First-principles data

1. wurtzite GaN in P63mc, K on Ga's site, charge +1, spin 3/2, about Cs symmetry, nucleus: Ga with 4 N at 1.92 to 1.96 Å, 1.96 Å from the atom with the most spin, mean of 2 alike: PBEsol on HSE06 geometries (remark: a state with opposed spins is lower; the ground state is unsure) ⁶⁹Ga nuclear quadrupole coupling eQV_zz/h 14.6 MHz, ∫(ρ↑ − ρ↓) dV over the atom's Voronoi cell -0.001 electrons
2. β-Ga2O3 in C2/m, Sn on Ga's site next to a vacancy of Ga, charge -1, spin 1/2, on the Ga site with 4 O at a mean 1.84 Å and the Ga site with 4 O at a mean 1.84 Å, about Cs symmetry, nucleus: Ga with 6 O at 1.93 to 2.11 Å, 1.99 Å from the atom with the most spin, mean of 2 alike: HSE06 (remark: this charge is never the stable one) ⁶⁹Ga nuclear quadrupole coupling eQV_zz/h 10.6 MHz, quadrupole asymmetry parameter 0.27, ∫(ρ↑ − ρ↓) dV over the atom's Voronoi cell -0.007 electrons, PAW-sphere s spin population of the atom -0.005 electrons, net p-electron spin within the atom's projector augmented-wave sphere -0.008 electrons, integrated d spin density inside the atomic PAW sphere 0.001 electrons